Simulation summary

bare TiN(100) slab, inhibitor layer of butanethiol (bound by BuSH → C4H9S* + ½ H2), in-plane cell area 1.78 nm², areal density of 0.6 molecules/nm²
functional: r2SCAN+rVV10
mean length of the S-Ti bonds to the surface: 2.69 Å
mean Bader charge of a molecule's largest adsorbed fragment: -0.64 e
change in the cell's dipole moment from the uninhibited surface (positive if its positive end points outward): -0.21 e Å